Calculated properties

| Compound | System | Method | Remark | Adsorption energy (negative if bound) [eV] | Change in adsorption energy from the clean surface (positive if weaker) [eV] |
|---|---|---|---|---|---|
| Mo(PhEt)2 adsorbed on Mo(321) precovered with 0.6 PhEt per nm² | 1.67 nm² cell, PhEt: ethylbenzene | r2SCAN+rVV10//rev-vdW-DF2 | the same calculation in rev-vdW-DF2 missed its lab check on clean surfaces; an adsorbate's ring lies on the surface, and has nearly left its metal | -6.13 | 0.25 |